{"compound": "Sc9Al3N2", "space_group": "P-3m1", "method": "r2SCAN", "remark": "metallic, and in good metals electrons carry most of the heat", "B/G": 1.55, "longitudinal elastic wave velocity (vl) [km/s]": 7.26, "transverse sound velocity [km/s]": 4.28, "Debye velocity [km/s]": 4.74, "T_Debye [K]": 533, "minimal lattice thermal conductivity (k_min) [W/(m K)]": 1.3}